First-principles data

HfPdAuIn in Imm2 was studied in LDA, where its DOS near EF (about ±0.4 eV) equals 0.426 states/eV per atom. Within PBEsol, intermetallic Sc₆Ru₂LiAg₃ in I4mm, #107 is found to have a DOS near EF (about ±0.4 eV) of 0.754 states/eV per atom, an isotropic shear modulus μ (Hill approximation) of 40.58 GPa, a polycrystalline Young's modulus (Hill) of 106.0 GPa, a largest normal-mode wavenumber at the simulation cell's Brillouin-zone center of 367.9 cm-1, an alloy formation enthalpy from the P4/mmm parent compounds Sc₃RuAg₂ and Sc₃RuLi₂ of -17.66 meV per atom and a Poisson's ratio (Hill) of 0.306. Within PBEsol, intermetallic TaVPd₂ in P4mm, #99 is found to have a DOS near EF (about ±0.4 eV) of 0.850 states/eV per atom, a largest normal-mode wavenumber at the simulation cell's Brillouin-zone center of 258.8 cm-1 and an alloy formation enthalpy from the P4/nmm parent compounds TaPd and VPd of 9.721 meV per atom. Within PBEsol, intermetallic Sc₃Zr₂TiCo₆ in Cmmm, #65 is found to have a DOS near EF (about ±0.4 eV) of 0.775 states/eV per atom, a degree of spin polarisation around EF of 6.33 % and a largest single-site spin moment (m_max) of 0.627 μB. Within LDA, CdHg3Tl4Cl4 in I-42m is found to have a DOS near EF (about ±0.4 eV) of 0.087 states/eV per atom. Within PBEsol, Ca₄Au₄BiSb₃ (calcium gold bismuth antimonide) in P-43m, #215 is found to have a DOS near EF (about ±0.4 eV) of 0.104 states/eV per atom, an isotropic shear modulus μ (Hill approximation) of 30.58 GPa, a polycrystalline Young's modulus (Hill) of 79.14 GPa, a C11 of 101.2 GPa, a C12 of 45.37 GPa and a C44 of 32.51 GPa. Within LDA (VWN), LaAuAl in Imm2 is found to have a DOS near EF (about ±0.4 eV) of 0.673 states/eV per atom. intermetallic LiScPt in P2₁/m, #11 was studied in LDA, where its DOS near EF (about ±0.4 eV) equals 0.597 states/eV per atom. intermetallic Li₂Zn₃Al in R-3m, #166 was studied in HSE06, where its DOS near EF (about ±0.4 eV) equals 0.236 states/eV per atom. Within rVV10, Sb₂AsP₉ in P1, #1 is found to have a DOS near EF (about ±0.4 eV) of 0.217 states/eV per atom, a largest normal-mode wavenumber at the simulation cell's Brillouin-zone center of 396.4 cm-1 and an alloy formation enthalpy from the Pm parent compounds AsP₃ and SbP₃ of 4.557 meV per atom. Within vdW-DF, CuIn2Sn2 in Fmm2 is found to have a DOS near EF (about ±0.4 eV) of 0.505 states/eV per atom. CrTiHfN₃ (chromium titanium hafnium nitride) in Imm2, #44 was studied in WC, where its DOS near EF (about ±0.4 eV) equals 0.377 states/eV per atom, its degree of spin polarisation around EF equals -9.24 % and its largest single-site spin moment (m_max) equals 2.355 μB.